First-principles data

crystal & symmetry & case & functional & remark & result \\
\hline
clean InAs(111)B-2×2 & - & reaction AsH2C(CH3)3(g) → AsHC(CH3)3* + H* (dissociative adsorption) at two atoms of one trimer (bare As and bare As), 1.92 nm² cell & transition-state theory on rev-vdW-DF2//r2SCAN+rVV10 & r2SCAN+rVV10 missed its lab check on barriers & log10 of the rate constant of crossing the barrier in s⁻¹ (from the adsorbed state, 400 °C) 0.4; log10 of the rate constant of crossing the barrier in s⁻¹ (from the adsorbed state, 550 °C) 2.7; log10 of the rate constant of crossing the barrier in s⁻¹ (from the adsorbed state, 700 °C) 4.3 \\
excess Nb atom in non-crystalline Ni50Ta50 & - & relaxed from the largest voids, site-averaged & r2SCAN & a learned potential made the glass & Bader charge of Nb (at the easiest hop's saddle) 0.59 e; Bader volume of Nb (at the easiest hop's saddle) 15.5 Å³; magnetic moment of Nb (at the easiest hop's saddle) 0 μB; distance from Nb to its nearest atom (at the easiest hop's saddle) 2.49 Å \\
β-phase Si3N4 (0001) surface with areal densities of 6.0 NH2/nm² and 6.0 NH/nm² & - & band of the symmetric Si-O stretch of O bonded to C and Si (mixed with the motion of the slab's own bonds; the lower in wavenumber of 2 such; one mode per cell) at the reacting site after the step N-H* + Si(nPr)(OMe)3 → N-Si(nPr)(OMe)2* + MeOH, cell area 1.5 nm² & rev-vdW-DF2 & not checked against measurements; the product may have lower forms; less sure, as it couples to atoms that were held & infrared intensity (per cell, field normal to the surface) 3.4 km/mol \\
reaction Si(CH3)(N(C(CH3)(NCH3))(CH3))* → Me-amd* + SiCH3* on Co(0001) & - & Me-amd: N,N'-dimethylacetamidinate & r2SCAN+rVV10//rev-vdW-DF2 & not checked against measurements & reaction energy (each species adsorbed separately) -0.08 eV \\
hafnium silicate & I41/amd & Ti_Hf-N_O pair, charge 0, spin 1/2, about Cs symmetry, nucleus: Ti with 7 O at 2.01 to 2.27 Å and 1 N at 2.06 Å, part of the defect, 2.06 Å from the atom with the most spin & HSE06 & - & net spin on the atom (in its Voronoi cell) -0.022 electrons; net s spin on the atom (in its PAW sphere) -0.002 electrons; net p spin on the atom (in its PAW sphere) -0.002 electrons; net d spin on the atom (in its PAW sphere) -0.023 electrons \\
reaction Ni(Me-amd)* + H* → Ni* + HMe-amd* on Ni/Si-terminated NiSi(010) (axes b < a < c) & - & HMe-amd: N,N'-dimethylacetamidine, Me-amd: N,N'-dimethylacetamidinate & RPBE//rev-vdW-DF2 & the saddle is only one stage's, and another may be higher; DFT didn't follow the whole path & activation barrier from the separately adsorbed reactants 1.10 eV \\
SiF4 on hydroxylated wz-ZnO(0001) with 5.6 nm⁻² bridging OH & - & adsorbed without dissociation, 0.92/nm² & HSE06-D3//r2SCAN+rVV10 & not checked against measurements; the slab has an unscreened polarization field; a bond of the surface opens & adsorption energy (negative if bound) -1.85 eV \\
diamond-cubic Ge & Fd-3m & B on Ge's site next to a vacancy of Ge, net spin 1 μB at charge -2 and 0 μB at charge -3 & DD-r2SCAN & the pair isn't bound at some charges; less sure for a partly filled level; depends on the cell's size; such values missed their lab check & vertical emission energy if radiative (electron capture at charge -2) 0.05 eV; vertical photoionization energy (electron release from charge -3) 0.16 eV; vertical emission energy if radiative (hole capture at charge -3) 0.54 eV; vertical photoionization energy (hole release from charge -2) 0.65 eV \\
rhodium silicide & Pnma & Ti_Si & r2SCAN & - & Bader charge of Ti 1.51 e; magnetic moment of Ti 0 μB; relaxation volume 5.1 Å³; shortest Ti-Rh distance 2.44 Å; shortest Ti-Si distance 2.73 Å \\
the gas-phase protolysis W(NH2)3Cl3 + NH3 → W(NH2)4Cl2 + HCl & - & - & ωB97X-D3(BJ) (ωB97X-V for some structures) & - & transition-state entropy at 298 K and 1 bar (relative to the separated reactants, singlet path, step 1 of 2) -150.5 J/(mol K); zero-point contribution to the transition-state enthalpy (relative to the separated reactants, singlet path, step 1 of 2) 9.1 kJ/mol \\
perovskite SrHfO3 with 1 Zn substituting for Hf and 1 O vacancy per 8 formula units & - & stress-free P1 cell, most stable ordering found, pseudocubic frame with a ≤ b ≤ c & LDA & not checked against measurements; includes local shifts around the defects & mean polar displacement of Hf along a 0.036 Å; mean polar displacement of Hf along b 0.013 Å; mean polar displacement of Hf along c 0.007 Å; ionic polarization from formal charges 4.7 μC/cm² \\
amorphous In-Ga oxide (In:Ga = 1:2) & - & O atom (of a hydroxyl; neighbours Ga at 1.90 Å (which has 4 O), Ga at 1.94 Å (4 O); H at 0.979 Å; 0.98 Å from the defect) at interstitial H (charge +1; as a hydroxyl; nearest metals Ga at 2.4 Å, Ga at 2.4 Å, Ga at 3.0 Å, Ga at 3.1 Å and In at 3.4 Å) & r2SCAN & such values missed their lab check; a learned potential made the glass & quadrupole coupling C_Q of ¹⁷O 8.26 MHz; field-gradient asymmetry η 0.47 \\
MgZnSe2 & P-4m2 & interstitial As, an ordered alloy, with the pure elements as reservoirs & r2SCAN+rVV10 with HSE06 band edges & a lower state may be missing; not checked against measurements & formation energy with Fermi level in mid gap 2.79 eV; most stable charge with Fermi level in mid gap 1 e \\
an extra B atom in amorphous TaC & - & relaxed from the largest voids, mean over sites & RPBE on r2SCAN geometries & the same calculation in r2SCAN missed its lab check; a learned potential made the glass; the glass settled further at some sites; single hops understate the barrier to diffusion & barrier of the easiest single hop 0.79 eV; solution energy at the easiest hop's saddle (against bulk B) 0.98 eV \\
a-In-Ga-O (cation ratio In:Ga = 1:5) & - & Ga atom (neighbours O at 1.85, 1.93, 1.95 and 2.05 Å; H at 1.65 Å; nearest metal Ga at 2.85 Å; 1.65 Å from the defect) at an O vacancy with two H 4.0 and 5.8 Å away (charge +2; as one H on metal and a hydroxyl; the missing O was bonded to 3 Ga; the metals nearest to the vacant site are Ga at 2.1 Å, Ga at 2.2 Å, Ga at 2.6 Å, Ga at 2.8 Å and Ga at 3.0 Å) & HSE06 on r2SCAN geometries & such values missed their lab check; a learned potential made the glass; includes a lasting rearrangement of the glass & quadrupole coupling C_Q of ⁷¹Ga -16.2 MHz; field-gradient asymmetry η 0.81 \\
the Si vacancy on Si-terminated C11b WSi2(101) & - & ideal cut, lowest-energy termination & PBEsol + transition-state theory with r2SCAN vibrations & the same calculation in r2SCAN missed its lab check on pure metals' adatoms; this ideal face wouldn't be stable in equilibrium & log10 of the defect's own diffusion coefficient in cm²/s at 300 °C (along [010]) -11.7 \\